harmonic transition-state theory on RPBE//rev-vdW-DF2 gives *HCOOH → *COOH + *H on CH2CHCH2*-precovered Rh(211), 2.8 CH2CHCH2* nm⁻² (A = 1.07 nm²) (remark: the layer rearranges into a higher form than its reference, and a lower one may exist; the reactant is unbound in this method, so this means little) a log10 of the forward rate constant in s⁻¹ (200 °C) of 8.7, a log10 of the forward rate constant in s⁻¹ (300 °C) of 9.4 and a log10 of the forward rate constant in s⁻¹ (400 °C) of 9.8.